First-principles data

[collision-limit rate theory on ωB97M-V//ωB97X-D3(BJ)] gas-phase abstraction pathway from SiH3CH3 + Br to SiH2CH3 + HBr (remark: no saddle was found, and the real rate may be far lower): log10 of an upper bound on the rate constant in cm³ molecule⁻¹ s⁻¹ (100 °C, high-pressure limit) = -12.1, log10 of an upper bound on the rate constant in cm³ molecule⁻¹ s⁻¹ (200 °C, high-pressure limit) = -11.1, log10 of an upper bound on the rate constant in cm³ molecule⁻¹ s⁻¹ (300 °C, high-pressure limit) = -10.4, log10 of an upper bound on the rate constant in cm³ molecule⁻¹ s⁻¹ (400 °C, high-pressure limit) = -10.0
[HISS + transition-state theory with a kT/h prefactor] dangling bond of Si3≡Si• type near the Si(001)/SiO2 interface (model 3), 0.8 Å into the Si from interface 2, total charge +1, reaction: Si-H + H on an anion → bare Si + H2 (remark: one path at one site in one model; the H2 is bound to the site; the reactants have a lower arrangement; the same calculation in HSE06 missed its lab check): log10 of the zero-point-corrected forward rate per second (at 125 °C) = 9.7, log10 of the zero-point-corrected forward rate per second (at 400 °C) = 11.3
[LAK] MoP in P-6m2, r2SCAN structure: product ρλ of resistivity and mean free path (constant mean free path, along a) = 13.3 ×10⁻¹⁶ Ω m², product ρλ of resistivity and mean free path (constant mean free path, along c) = 9.30 ×10⁻¹⁶ Ω m², product ρλ of resistivity and mean free path (constant mean free path, from the conductivity's mean over directions) = 11.6 ×10⁻¹⁶ Ω m²
[r2SCAN+rVV10] polar o-phase (Pca21) HfO2 (011) film with 16 layers of metal ions and vacuum on both sides, polar axis along c, clean surfaces, labeled by the as-cut polarization (remark: not checked against measurements; the film left that phase as it relaxed, and what it became depends on the search; the phase may yet survive in DFT; a lower form may have been missed): mean cation Bader charge in cation layer 7 (counted from the polarization's positive face) = 2.65 e, mean cation Bader charge in cation layer 8 (counted from the polarization's positive face) = 2.65 e, mean cation Bader charge in cation layer 9 (counted from the polarization's positive face) = 2.65 e, mean cation Bader charge in cation layer 10 (counted from the polarization's positive face) = 2.65 e, mean cation Bader charge in cation layer 11 (counted from the polarization's positive face) = 2.65 e, mean cation Bader charge in cation layer 12 (counted from the polarization's positive face) = 2.65 e
[HSE06 + Boltzmann transport with a constant mean free path] Ca2SnGe2 in P4/mbm, r2SCAN structure (remark: not checked against measurements): transverse orbital magnetoresistance Δρ/ρ (averaged over three axes, with field times mean free path at 100 T nm) = 2.0 %, transverse orbital magnetoresistance Δρ/ρ (averaged over three axes, with field times mean free path at 1000 T nm) = 44 %, longitudinal orbital magnetoresistance Δρ/ρ (averaged over three axes, with field times mean free path at 100 T nm) = 0.67 %, longitudinal orbital magnetoresistance Δρ/ρ (averaged over three axes, with field times mean free path at 1000 T nm) = 14 %
[transition-state theory on r2SCAN+rVV10] amorphous Al2O3 with 7.2 OH per nm², tetrakis(dimethylamido)hafnium adsorbed on a full inhibitor layer of butylphosphonic acid (bound by BuPO3H2 + OH* → PC4H10O3* + H2O; 5.4 per nm²), less one molecule per cell,, 1.11 nm² cell (remark: not checked against measurements; one patch of a glass that a learned potential made; the reference layer relaxed to a lower form; the slab has a lower form; with estimated vibrations): Arrhenius activation energy of molecular desorption (250 °C) = 0.80 eV, log10 of the prefactor of molecular desorption in s⁻¹ (250 °C) = 19.1, log10 of the rate constant of molecular desorption in s⁻¹ (150 °C) = 9.6, log10 of the rate constant of molecular desorption in s⁻¹ (250 °C) = 11.4, log10 of the rate constant of molecular desorption in s⁻¹ (350 °C) = 12.6
[ωB97M-V/SMD//B3LYP-D4] reaction GeH(GeH3)2-GeH3 + H2O (Ge-Ge cleavage, aqueous, Ge cluster model), in neat water with 3 additional explicit waters, direct route without adduct formation (remark: this method missed its lab check; rough, as its top isn't a saddle; ωB97M-V's barriers for Ge and SiGe are far above those from measured etch rates): Gibbs energy barrier at 25 °C (largest rise from the reactants or any minimum reached first) = 176.7 kJ/mol, log10 of the Eyring rate per bond in s⁻¹ (25 °C, in pure water) = -18.2
[PBEsol] barium-doped ZrO2 in the polar Pca2_1 phase, Ba on 3.12% of cation sites with compensating V_O on 1.56% of O sites, Zr31BaO63 SQS supercell, one configuration, matched to the polar phase's (111) plane at -1% biaxial strain, own lowest-energy orientation (remark: not checked against measurements): energy relative to the polar Pca21 film = 0.0 meV per formula unit
[r2SCAN+rVV10] stepped Si(001)-2x1:H surface, SB steps, no rebonding at the edge, reaction SiCl2(g) + H* → SiHCl2* (insertion in a surface bond) at a surface Si atom at a step's edge, 4.73 nm² surface cell: Si-Si distance at the transition state (a bond that the reaction forms) = 2.37 Å, Si-H distance at the transition state (a bond that the reaction forms) = 1.65 Å, Si-H distance at the transition state (a bond that the reaction breaks) = 1.75 Å, lower bound on the transition state's imaginary frequency = 217 cm-1
[r2SCAN] Ru in No. 194, Te substituting for Ru at the I1 intrinsic stacking fault on (0001): Bader charge of Te (on the site nearest the fault plane) = 0.10 e, distance from Te to its nearest atom (on the site nearest the fault plane) = 2.726 Å, Bader charge of Te (far from the fault) = 0.17 e, distance from Te to its nearest atom (far from the fault) = 2.7 Å, relaxation volume (far from the fault) = 6.2 Å³
[rev-vdW-DF2] CHC adsorbed on Si-terminated ZrSi2(021) (axes c < a < b): shortest bond from adsorbate C to surface Si = 1.78 Å, shortest bond from adsorbate C to surface Zr = 2.36 Å, C-C bond length within the adsorbate = 1.39 Å, C-H bond length within the adsorbate = 1.10 Å
[PBEsol ΔSCF on r2SCAN+rVV10 geometries] clean (111) surface of rhodium, surface Rh atom (bonded to 9 Rh, and to Al of the adsorbate; level with the adsorbate-free surface's top heavy atom) beside intact adsorbed AlMe2(OiPr), areal coverage of 1.01 per square nanometer (remark: its lab check passed, but had no case like this; partly dissociated, with a bond stretched by over 18%; at best metastable, as a reacted form is lower): core-level Rh 3d5/2 binding energy (from the Fermi level, calibrated to one measured line) = 306.77 eV, core-level Rh 3d5/2 binding-energy shift (relative to the substrate's own line) = -0.44 eV